Calculated properties

## C6* chain cleavage to CCCCC* and C* on Mo(110), chain-C6: a chain of bare carbon atoms
RPBE//rev-vdW-DF2 results
activation barrier from the adsorbed reactant: 1.50 eV

## Al(CH3CH(CH2)CH3)2(EtCp) adsorbed on Al-terminated RuAl(100)
r2SCAN+rVV10//rev-vdW-DF2 results
remark: the same calculation in rev-vdW-DF2 missed its lab check
adsorption energy (negative if bound): -1.87 eV
formation energy (against Al(s), CH4(g) and H2(g)): 11.68 eV

## near-interface oxygen vacancy in a-SiO2/a-InGaZnO4, structural model 2, site with 2 In and 1 Zn neighbors in amorphous InGaZnO4, 1.3 Å away from interface 2, electron chemical potential at the a-InGaZnO4 VBM, with respect to O2 molecules
r²SCAN results
remark: one site in one model; a lower structure may be missing; not checked against measurements
formation energy (charge +2): -0.16 eV

## lone Au adatom at a square-microfaceted A step on Cu(111)
transition-state theory on PBEsol with r2SCAN+rVV10's prefactor results
remark: the same calculation in r2SCAN+rVV10 missed its lab check on barriers
rate per path of hopping along the step's foot (25 °C): 7.6e+06 s⁻¹
rate per path of hopping along the step's foot (100 °C): 9.5e+07 s⁻¹
rate per path of hopping along the step's foot (250 °C): 1.7e+09 s⁻¹
rate per path of hopping along the step's foot (400 °C): 8.3e+09 s⁻¹

## tungsten silicide WSi2 (I4/mmm), C11b-type, pure shear on (110) along [1-11] (other stresses relaxed) with a constant 2 GPa hydrostatic tensile preload, stress and strain zeroed at the preload
r²SCAN results
strain enthalpy (at 1.4% shear strain): 1.7 meV/atom
strain enthalpy (at 3.5% shear strain): 10.4 meV/atom
strain enthalpy (at 7% shear strain): 40.8 meV/atom
strain enthalpy (at 10.5% shear strain): 89.6 meV/atom
strain enthalpy (at 14% shear strain): 153.5 meV/atom
strain enthalpy (at 17.5% shear strain): 228.9 meV/atom

## polar orthorhombic (Pca21) HfO2, (001) film at +3% biaxial strain, uniform polarization reversal with the polar and spacer layers swapping roles
RPA@r2SCAN on r2SCAN+rVV10 geometries results
remark: not checked against measurements
switching barrier: 54.5 meV per formula unit

## an isolated pair of neutral Na and Se atoms, lowest electronic state found, relative to the separate atoms
scalar-relativistic r2SCAN results
remark: not checked against measurements
interaction energy (0.5 Å apart): 763.1 eV
interaction energy (0.6 Å apart): 448.1 eV
interaction energy (0.7 Å apart): 264.6 eV
interaction energy (0.8 Å apart): 156.5 eV
interaction energy (0.9 Å apart): 95.28 eV
interaction energy (1 Å apart): 60.18 eV

## zinc indium gallium oxide ZnInGaO4 (R3m), P-for-In substitution, chemical potentials referenced to the elemental phases
r2SCAN with HSE06 band edges results
remark: not checked against measurements
formation energy with Fermi level in mid gap: -0.22 eV
most stable charge with Fermi level in mid gap: 2 e

## gaseous TiCpBr2, name: dibromo(cyclopentadienyl)titanium
ωB97X-D3(BJ) results
shortest Ti-C distance (center to ligand): 2.306 Å
longest Ti-C distance (center to ligand): 2.337 Å
Ti-Br distance (center to ligand): 2.378 Å
Br-Ti-Br angle: 115 degrees
smallest Br-Ti-Cp angle: 121 degrees
largest Br-Ti-Cp angle: 124 degrees

## amorphous Ga-Zn oxide (Ga:Zn = 1:5), Zn atom (neighbours O at 1.87 and 1.89 Å; nearest metal Zn at 2.64 Å; 1.74 Å from the defect) with the most spin in its sphere at an O vacancy (charge +1; the missing O was bonded to 4 Zn; nearest metals Zn at 1.7 Å, Zn at 1.9 Å, Zn at 2.1 Å, Zn at 2.5 Å and Zn at 3.4 Å)
r²SCAN results
remark: a learned potential made the glass; this form is never the stable one in HSE06
net s spin on the atom (in its PAW sphere): 0.046 electrons
net p spin on the atom (in its PAW sphere): 0.059 electrons
net d spin on the atom (in its PAW sphere): 0.017 electrons

## reaction Rh(cod)(Cp)* + O* → Rh(cyclo[CH2CH2CHCHCH2CHCHCH])(Cp)* + OH* on Rh(111) precovered with 5.1 O per nm², 1.57 nm² cell, cod: 1,5-cyclooctadiene
RPBE//rev-vdW-DF2 results
remark: the clean surface's cell may differ in width; it binds differently on the clean surface
energy of the transition state less that on the clean surface, both relative to the gas: 0.32 eV

## adsorbed O atom on O-precovered Ir(111), precoverage 9.7 × 10¹⁴ cm⁻², surface cell area 1.03 nm²
r2SCAN+rVV10//rev-vdW-DF2 results
remark: the same calculation in rev-vdW-DF2 missed its lab check on clean surfaces; the search may have missed a lower arrangement of the layer
formation energy (against H2O(g) and H2(g)): 1.52 eV
change in adsorption energy from the clean surface (positive if weaker): 1.09 eV

## polar orthorhombic (Pca21) ZrO2 with Gd on 6.25% of the cation sites and compensating vacancies on 1.56% of the O sites, (001) film at +2% biaxial strain, one quasi-random Zr30Gd2O63 cell, uniform polarization reversal through the tetragonal structure
r2SCAN+rVV10 results
remark: the tetragonal structure is no minimum here, so the path may pass by others; 4f levels left out
volume per cation site (at the transition state): 35.40 Å³
calculated band gap (at the transition state): 4.15 eV

## the gas-phase reaction Si(CH3)3(N(CH3)2) + B(OH)(OSiH3)2 → Si(CH3)3(OB(OSiH3)2) + HN(CH3)2, second reactant: a molecular model of boron's hydroxyl; surface modeled: silica
transition-state theory with Eckart tunneling on PW6B95-D3(BJ)//ωB97X-D3(BJ) results
remark: not checked against measurements; part of the path wasn't followed, so the barrier may be higher
log10 of the rate constant in cm³ molecule⁻¹ s⁻¹ (100 °C, high-pressure limit): -22.4
log10 of the rate constant in cm³ molecule⁻¹ s⁻¹ (200 °C, high-pressure limit): -21.2
log10 of the rate constant in cm³ molecule⁻¹ s⁻¹ (300 °C, high-pressure limit): -20.3
log10 of the rate constant in cm³ molecule⁻¹ s⁻¹ (400 °C, high-pressure limit): -19.8

## 8-formula-unit perovskite SrTiO3 cell containing 1 Mg in place of Ti and 1 vacant O site, minimum-energy configuration among those sampled, fully optimized, P1 symmetry, a ≤ b ≤ c in pseudocubic notation, monodomain, clamped-cell response at 0 K
r2SCAN+rVV10 with PBEsol's Born charges and ε∞ results
remark: this method missed its lab check; a very soft mode makes the permittivity uncertain along one axis; functionals disagree over twofold along one direction; the cell is polar, so this may be a frozen ferroelectric's response; its symmetry isn't settled; omits the quantum motion that keeps real SrTiO3 non-polar
lowest principal static permittivity: 189
middle principal static permittivity: 228
lower bound on the highest principal static permittivity: 340

## bare, unpassivated (101) surface of the anatase polymorph of TiO2, surface O atom (bonded to 2 Ti, and to Si of the adsorbate; 0.2 Å above the adsorbate-free surface's top heavy atom) beside the adsorbed product of the step SiMe3(NMe2) → SiMe3* + NMe2*, adsorption density 0.86 nm⁻²
r2SCAN ΔSCF on r2SCAN+rVV10 geometries results
remark: its lab check passed, but had no case like this; the product may have lower forms
core-level O 1s binding energy (from the vacuum level of the adsorbate-free surface, calibrated to one measured line): 536.48 eV
core-level O 1s binding-energy shift (relative to the substrate's own line): 0.90 eV
initial-state part of the O 1s shift (relative to the substrate's own line): 0.14 eV
final-state (screening) part of the O 1s shift (relative to the substrate's own line): 0.76 eV

## amorphous SiO2 with 4.1 OH/nm², reaction [C2H3O2]* + Ru(PhEt)(Et-chd) → [C2H3O2]Ru(PhEt)* + Et-chd (Ru(PhEt)(Et-chd) = (1-ethyl-1,4-cyclohexadiene)(ethylbenzene)ruthenium) at a full inhibitor layer of acetic acid (bound by AcOH + OH* → C2H3O2* + H2O; 3.4 per nm²), 1.45 nm² supercell
HSE06-D3(BJ)//r2SCAN+rVV10 results
remark: not checked against measurements; from a constrained structure, not a true saddle; one patch of a glass that a learned potential made; the products lie above the transition state; the slab has a lower form
transition-state energy (relative to the separated reactants): 1.53 eV

## Si(100)-(2×1), with one H on each dimer atom versus amorphous Si3N4 with 4.3 NH2 and 4.3 NH per nm², initial uptake of SiH3(NSi2H6) with no inhibitor, partial pressure of the precursor: 10 Pa
transition-state theory on r2SCAN+rVV10 (no better than guessing on published processes) results
remark: this method missed its lab check on sticking probabilities; first steps on ideal surfaces, not a film's selectivity; one patch of a glass that a learned potential made; the slab has a lower form; this approach missed its lab check on selectivity; uptake on Si3N4 may be too low
log10 of the uptake rate on H-terminated Si over that on Si3N4 (150 °C): -12.7
log10 of the uptake rate on H-terminated Si over that on Si3N4 (250 °C): -10.2
log10 of the uptake rate on H-terminated Si over that on Si3N4 (350 °C): -8.5

## acid hydrolysis reaction [B(OH)F2–F]⁻(aq) + H3O⁺(aq) (B–F cleavage), explicit solvation by 3 extra waters, 1 molar etchant, dissociative channel
LC-ωPBE-D3(BJ)/SMD//B3LYP-D4 results
remark: this method missed its lab check
Gibbs energy of the reactant complex relative to the separated reactants (25 °C): 16.9 kJ/mol
Gibbs energy of the first transition state relative to the separated reactants (B-F breaks and H transfer, 25 °C): 82.6 kJ/mol
Gibbs energy of the intermediate relative to the separated reactants (with the bond broken and nothing in its place, 25 °C): 79.9 kJ/mol
Gibbs energy of the product complex relative to the separated reactants (25 °C): 35.6 kJ/mol

## sinoite (Si2N2O), defect pair of an Al-for-Si substitution and a N vacancy defect, charge +1, spin 1/2, about C1 symmetry, nucleus: N with 3 Si at 1.69 to 1.74 Å, 1.69 Å from the atom with the most spin
HSE06 results
remark: this charge is never the stable one; not fully relaxed
net p spin on the atom (in its PAW sphere): 0.034 electrons

## diamond cubic Si (Fd-3m), defect pair of a substitutional Ge atom and H in an interstitial position, charge 0, spin 1/2, about C3v symmetry, nucleus: Si with 4 Si at 2.35 to 2.36 Å, 5.75 Å from the atom with the most spin, mean of 3 alike
DD-PBE0 on HSE06 geometries results
remark: this charge is never the stable one; probably depends on the cell's size
net spin on the atom (in its Voronoi cell): 0.004 electrons

## F-doped silicon oxide (SiOF) with 7 at.% F (amorphous Si36F8O68 model), reaction Si-O + H2 → Si-H + H-O of one molecule with one Si-O bond, at one Si–O bond (1.62 Å) chosen for its low-lying transition state, where the attacked Si has 1 F and 3 O neighbors and the leaving O has 2 Si neighbors and a bond angle of 135°
transition-state theory on r2SCAN+rVV10 results
remark: not checked against measurements; the glass is a bond-switching model; may be several orders of magnitude too high; no tunnelling or back reaction
log10 of the rate constant in s⁻¹ (once the molecule is beside the bond, 25 °C): -32.0
log10 of the rate per bond in s⁻¹ (in equilibrium with the gas at 1 bar, 25 °C): -33.4

## freestanding (011)-oriented ZrO2 thin film 8 cation layers thick, cut from the ferroelectric orthorhombic Pca2_1 phase, polar axis [001], H2O-covered surfaces (4 H2O/38 Å² each)
one-shot HSE06 on r2SCAN+rVV10 orbitals and geometries results
remark: this method missed its lab check; some molecules are loosely bound and turn easily; sensitive to the arrangement of H; the k-mesh can miss a band edge
ionisation energy (from the bulk band edge, polarization's positive face): 6.60 eV
ionisation energy (from the bulk band edge, polarization's negative face): 7.47 eV

## Ti(CH3)2Cp adsorbed on N/Ti-terminated TiN(100)
RPBE//rev-vdW-DF2 results
remark: the same calculation in rev-vdW-DF2 missed its lab check
formation energy (against Ti(s), CH4(g) and H2(g)): 7.16 eV

## a-InGaO (In:Ga = 1:1), O atom (bonded to 2 In and 2 Ga; 3.01 Å from the defect) at an O vacancy holding one H (charge -1; as H on metal; the missing O was bonded to 1 In and 2 Ga; nearest metals Ga at 1.9 Å, Ga at 2.0 Å, In at 2.2 Å, In at 3.1 Å and Ga at 3.2 Å)
HSE06 on r2SCAN geometries results
remark: such values missed their lab check; a learned potential made the glass; it may ionize in a larger cell; metals trap two of the electrons, and in HSE06 such forms are almost never as stable as charge +1
quadrupole coupling C_Q of ¹⁷O: 3.34 MHz

## nitrided SiO2 film on the polar 4H-SiC surfaces, C atom (bonded to 1 C at 1.69 Å and 3 Si at 1.91 to 1.96 Å; bonded to the added C; 6.3 Å into the 4H-SiC from the interface at the Si face (0001) of 4H-SiC) at C on Si's site (charge 0; 5.8 Å into the 4H-SiC from the interface at the Si face (0001) of 4H-SiC) in a stack
r2SCAN ΔSCF on HSE06 geometries results
remark: atoms' shifts narrowly missed their lab check; one small model of the interface
core-level C 1s binding-energy shift (relative to the same atom without the defect): 0.61 eV

## beta-Si3N4 (P63/m), O on N's site next to P on Si's site, charge -2, C1 symmetry, atom: the defect's O, with 2 Si as neighbours
r²SCAN results
single-atom (Einstein) wavenumber (stiffest axis, with all other atoms held): 902 cm-1
single-atom (Einstein) wavenumber (middle axis, with all other atoms held): 524 cm-1
single-atom (Einstein) wavenumber (softest axis, with all other atoms held): 352 cm-1

## amorphous In-Ga-Zn oxide (In:Ga:Zn = 3:1:2), O atom (bonded to 2 In and 2 Zn; 2.98 Å from the defect) at interstitial H (charge -1; as a hydroxyl; nearest metals Ga at 2.3 Å, In at 2.7 Å, In at 2.7 Å, Zn at 3.1 Å and In at 3.2 Å)
r²SCAN results
remark: such values missed their lab check; a learned potential made the glass; metals trap two of the electrons, and in HSE06 such forms are almost never as stable as charge +1; includes a lasting rearrangement of the glass
quadrupole coupling C_Q of ¹⁷O: 3.09 MHz
field-gradient asymmetry η: 0.07

## an isolated pair of neutral He and Pb atoms, lowest electronic state found, head-on collision, by centre-of-mass energy
scalar-relativistic Hartree-Fock results
remark: not checked against measurements
distance of closest approach (at 300 eV): 0.4954 Å
distance of closest approach (at 1000 eV): 0.3132 Å
distance of closest approach (at 3000 eV): 0.1893 Å

## a-Ga2O3, Ga atom (bonded to 4 O at 1.84 to 1.86 Å), quenched structure 4, no defects
r²SCAN results
remark: such values missed their lab check; a learned potential made the glass
quadrupole coupling C_Q of ⁷¹Ga: 13.2 MHz
field-gradient asymmetry η: 0.62

## palladium phosphide Pd15P2 (R-3), geometry optimized at the r²SCAN level
r2SCAN + spin-orbit coupling + Boltzmann transport with a constant mean free path results
remark: not checked against measurements
transverse orbital magnetoresistance Δρ/ρ (averaged over three axes, with field times mean free path at 100 T nm): 3.9 %
transverse orbital magnetoresistance Δρ/ρ (averaged over three axes, with field times mean free path at 1000 T nm): 84 %
longitudinal orbital magnetoresistance Δρ/ρ (averaged over three axes, with field times mean free path at 100 T nm): 2.2 %
longitudinal orbital magnetoresistance Δρ/ρ (averaged over three axes, with field times mean free path at 1000 T nm): 35 %

## gaseous CoMe(CO)⁺, quartet, cation of: carbonyl(methyl)cobalt
PBE0-D3(BJ)//ωB97X-D3(BJ) results
remark: the doublet is spin-contaminated, so the true gap may differ much
electronic energy of the doublet relative to the quartet: 0.29 eV